Calculated properties

With DFT (PBEsol), we obtain for tetragonal Au1 B1 (space group P4/nmm, tetragonal) a ρ_0λ within the basal plane of 15.45 10⁻¹⁶ Ω m² and a (ρλ)_c of 7.573 10⁻¹⁶ Ω m².
With PBEsol+D3, we obtain for tetragonal Cd1 Hg2 Te4 Zn1 (space group P-4m2, tetragonal) (+1% equibiaxial strain in (110)) a total energy per atom referenced to zero strain of 0.800 meV atom⁻¹ and an average in-plane normal stress (+ tensile, − compressive) of 0.415 GPa.
With PET-OMat-S+D3(BJ) (machine-learned potential), we obtain for hexagonal Be1 Li1 Sb1 (space group P63mc, hexagonal) a formation energy per atom of -0.3 eV per atom.
Calculations on orthorhombic Pt1 Rh2 (space group Cmcm, orthorhombic) with DFT (PBEsol) yield a polycrystalline longitudinal sound velocity of 5.188 km s⁻¹, a polycrystalline shear wave velocity of 2.526 km s⁻¹ and an elastic-constant Debye temperature T_D of 350.0 K.
Calculations on TiSiO4 (space group F-43m) (+3% biaxial strain in the (001) plane) with rigid-ion Morse (force field) yield a total energy per atom referenced to zero strain of 9.486 meV atom⁻¹ and an average in-plane normal stress (+ tensile, − compressive) of 2.517 GPa.
With DFT (r2SCAN), we obtain for monoclinic Al1 As2 Ga3 Ge1 Se1 (space group Cm, monoclinic) a hole eff. mass (directional harmonic avg.) of 0.202 m_e, a highest Γ-point phonon frequency of the simulation cell of 374.2 1/cm and a formation energy referenced to the I-42m phases of Ga4GeAs2Se and Al4GeAs2Se of 0.502 meV atom⁻¹.
With hybrid DFT (HSE06), we obtain for GaAs (space group P63/mmc) a density of states N(E) averaged over approximately E_F ± 0.2 eV of 0.308 states/eV per atom.
Calculations on hexagonal Au1 In1 Y1 (space group P-62m, hexagonal) with DFT (r2SCAN) (remark: without LO-TO splitting) yield a highest phonon wavenumber at q = 0 (without LO–TO splitting) of 170 1/cm.
With MACE-MPA-0 (machine-learned potential), we obtain for rhombohedral Ag1 Rh1 Te2 (space group R-3m, rhombohedral) a lowest zone-centre optic mode frequency (negative when imaginary) of 41.65 1/cm.
With DFT (r2SCAN), we obtain for monoclinic Hf1 N6 Y4 Zr1 (space group C2/m, monoclinic) a density of states N(E) averaged over approximately E_F ± 0.4 eV of 0.186 states/eV per atom, a highest Γ-point phonon frequency of the simulation cell of 575.3 1/cm and a formation energy referenced to the Immm phases of Y2HfN3 and Y2ZrN3 of -0.773 meV atom⁻¹.
With hybrid DFT (HSE06), we obtain for rhombohedral As1 B2 Sb1 (space group R3m, rhombohedral) (+1.6% equibiaxial strain in (0001)) a calculated E_g (direct) of 1.819 eV.
With DFT (r2SCAN), we obtain for ThSi2-type BaGe2 (space group I41/amd) an electrical resistivity at 300 K of 114 μΩ cm.